First-principles data

crystal & space group & case & functional & remark & result \\
\hline
AuZn5 & P2_1/m & -2.25% biaxial strain in the (010) plane, other dimensions held & r2SCAN meta-GGA & - & average nearest-neighbor distance 2.573 Å; shortest Zn–neighbor distance in the first coordination shell 2.537 Å; d_max from Zn to its first coordination shell 2.959 Å \\
ZrPd2Ge3 & I4/mmm & on the lattice of ZrNi2Ge3 & r2SCAN meta-GGA & - & average nearest-neighbor distance 2.404 Å; d_avg (Pd site to first-shell neighbours) 2.335 Å \\
LaSiBi2 & P4/mmm & on the lattice of LaGeBi2 & r2SCAN meta-GGA & - & average nearest-neighbor distance 3.358 Å; Si-site bond length averaged over the 12 nearest neighbours 3.425 Å \\
A15 Ta3Au & - & +2.4% uniaxial strain along [110], other dimensions held & r2SCAN meta-GGA & - & average nearest-neighbor distance 2.699 Å; shortest Ta–neighbor distance in the first coordination shell 2.608 Å; d_max from Ta to its first coordination shell 3.269 Å \\
Cs3MoO3H3 & R3 & on the lattice of Cs3MoO3F3 & HSE06 hybrid DFT & - & average nearest-neighbor distance 2.186 Å; d_avg (H site to first-shell neighbours) 1.858 Å \\
MnBeSe2 & P-4m2 & spins up-up-down & DFT (PBEsol) & - & average nearest-neighbor distance 2.317 Å \\
SrY4Se5 & R-3m & +2.25% shear strain between [0001] and [1-100] & r2SCAN meta-GGA & - & average nearest-neighbor distance 2.872 Å; shortest Sr–neighbor distance in the first coordination shell 3.021 Å; d_max from Sr to its first coordination shell 3.082 Å \\
Cu3Ge (tricopper germanide) & Pm-3m & +0.75% shear strain between [001] and [110] & r2SCAN meta-GGA & - & average nearest-neighbor distance 2.591 Å; shortest Ge–neighbor distance in the first coordination shell 2.591 Å; d_max from Ge to its first coordination shell 2.605 Å \\
SnO2 (tin(IV) oxide) & Fd-3m & +4.5% shear strain between [110] and [001] & r2SCAN meta-GGA & - & average nearest-neighbor distance 2.093 Å; shortest Sn–neighbor distance in the first coordination shell 2.083 Å; d_max from Sn to its first coordination shell 2.120 Å \\
ordered Mo0.5W0.5Co2Ni & Cmmm & +2.4% biaxial strain in the (010) plane, other dimensions held & r2SCAN meta-GGA & - & average nearest-neighbor distance 2.544 Å; shortest Mo–neighbor distance in the first coordination shell 2.545 Å; d_max from Mo to its first coordination shell 2.613 Å \\
Hf4N3 & R-3m & +3% biaxial strain in the (0001) plane, other dimensions held & r2SCAN meta-GGA & - & average nearest-neighbor distance 2.285 Å; shortest N–neighbor distance in the first coordination shell 2.257 Å; d_max from N to its first coordination shell 2.330 Å \\
TiWS3Se & P3m1 & on the lattice of NbWS3Se & r2SCAN+D3(BJ) & - & average nearest-neighbor distance 2.439 Å; Ti-site bond length averaged over the 6 nearest neighbours 2.420 Å \\
FePt2Ni & P4/mmm & +1.5% biaxial strain in the (001) plane, other dimensions held & r2SCAN meta-GGA & - & average nearest-neighbor distance 2.672 Å; shortest Ni–neighbor distance in the first coordination shell 2.672 Å; d_max from Ni to its first coordination shell 2.766 Å \\
Sc3VRu4 & R-3m & +1.5% biaxial strain in the (0001) plane, other dimensions held & r2SCAN meta-GGA & - & average nearest-neighbor distance 2.625 Å; shortest Ru–neighbor distance in the first coordination shell 2.586 Å; d_max from Ru to its first coordination shell 3.338 Å \\
Fe2Ni & Immm & +2% biaxial strain in the (010) plane, other dimensions held & DFT (PBEsol) & - & average nearest-neighbor distance 2.496 Å; shortest Ni–neighbor distance in the first coordination shell 2.496 Å; d_max from Ni to its first coordination shell 2.665 Å \\
NaMnO2 (sodium manganese(III) oxide) & P2/c & +1.5% uniaxial strain along [001], other dimensions held & DFT (PBEsol) & - & average nearest-neighbor distance 2.016 Å; shortest Mn–neighbor distance in the first coordination shell 1.907 Å; d_max from Mn to its first coordination shell 1.921 Å \\
AgCuAu2Sn2 & Immm & +2% uniaxial strain along [100], other dimensions held & r2SCAN meta-GGA & - & average nearest-neighbor distance 2.763 Å; shortest Cu–neighbor distance in the first coordination shell 2.766 Å; d_max from Cu to its first coordination shell 3.030 Å \\
YNi3B2 & P6/mmm & on the lattice of YRh3B2 & r2SCAN meta-GGA & - & average nearest-neighbor distance 2.356 Å; Ni-site bond length averaged over the 4 nearest neighbours 2.205 Å \\
Na5CuO2Te & P4/mmm & +2.4% shear strain between [100] and [001] & HSE06 hybrid DFT & - & average nearest-neighbor distance 2.272 Å; shortest Na–neighbor distance in the first coordination shell 2.361 Å; d_max from Na to its first coordination shell 2.417 Å \\
CoPd2CuSn4 & P3m1 & on the lattice of CoAu2CuSn4 & r2SCAN meta-GGA & - & average nearest-neighbor distance 2.658 Å; Pd-site bond length averaged over the 8 nearest neighbours 2.787 Å \\
HfTaSe4 & P-3m1 & +1.5% biaxial strain in the (0001) plane, other dimensions held & r2SCAN+D3(BJ) & - & average nearest-neighbor distance 2.638 Å; shortest Se–neighbor distance in the first coordination shell 2.628 Å; d_max from Se to its first coordination shell 2.649 Å \\
Ge2Te5 & C2/m & +5.4% shear strain between [100] and [010] & HSE06 hybrid DFT & - & average nearest-neighbor distance 2.731 Å; shortest Te–neighbor distance in the first coordination shell 2.639 Å; d_max from Te to its first coordination shell 3.305 Å \\
ZrMn2Cu3 & P4/mmm & on the lattice of ZrMn2Zn3 & DFT (PBEsol) & - & average nearest-neighbor distance 2.625 Å; d_avg (Cu site to first-shell neighbours) 2.803 Å \\
SrAu2GeO4 & I222 & - & DFT (PBEsol) & doubtful & average nearest-neighbor distance 1.955 Å; cell parameter a 5.673 Å; O-site bond length averaged over the 2 nearest neighbours 1.926 Å \\
C2H8BrN & C2/m & on the lattice of C2H8IN & HSE06+D3 & - & average nearest-neighbor distance 1.176 Å; Br-site bond length averaged over the 2 nearest neighbours 2.274 Å \\
VNi5 & Cmmm & +3% uniaxial strain along [001], other dimensions held & r2SCAN meta-GGA & - & average nearest-neighbor distance 2.449 Å; shortest Ni–neighbor distance in the first coordination shell 2.435 Å; d_max from Ni to its first coordination shell 2.541 Å \\
VSn2S4Se2 & C2/m & on the lattice of TaSn2S4Se2 & rVV10 & - & average nearest-neighbor distance 2.545 Å; V-site bond length averaged over the 6 nearest neighbours 2.501 Å \\
TlIrS2 & P6_3/mmc & on the lattice of CsIrS2 & r2SCAN meta-GGA & - & average nearest-neighbor distance 2.665 Å; Tl-site bond length averaged over the 6 nearest neighbours 3.338 Å \\
Sn6In6P2N & C2/m & on the lattice of Ti6In6P2N & r2SCAN meta-GGA & - & average nearest-neighbor distance 2.589 Å; d_avg (Sn site to first-shell neighbours) 2.349 Å \\
Y4SeO2 & R-3m & +1% biaxial strain in the (11-20) plane, other dimensions held & r2SCAN meta-GGA & - & average nearest-neighbor distance 2.504 Å; shortest O–neighbor distance in the first coordination shell 2.378 Å; d_max from O to its first coordination shell 2.598 Å \\
ordered TaGa0.75Al0.25 & Pmm2 & +1.5% uniaxial strain along [001], other dimensions held & r2SCAN meta-GGA & - & average nearest-neighbor distance 2.540 Å; shortest Ga–neighbor distance in the first coordination shell 2.431 Å; d_max from Ga to its first coordination shell 2.971 Å \\
HfWO5 & Pm & +2% biaxial strain in the (001) plane, other dimensions held & r2SCAN meta-GGA & - & average nearest-neighbor distance 1.903 Å; shortest Hf–neighbor distance in the first coordination shell 1.960 Å; d_max from Hf to its first coordination shell 2.237 Å \\